{"formula": "interstitial N atom beneath the Al3Ta(110) surface with Al termination", "case": "N coverage 4.3 atoms/nm² (3 per cell), most weakly bound atom at its most stable subsurface site within 2.15 Å of the surface, the rest staying adsorbed", "xc": "rev-vdW-DF2", "lowest of the three vibrational frequencies of N (host atoms fixed) [1/cm]": 377, "second lowest of the three N normal-mode frequencies in a rigid host [1/cm]": 529, "N local vibrational mode (LVM) frequency, highest of three, host frozen [1/cm]": 683}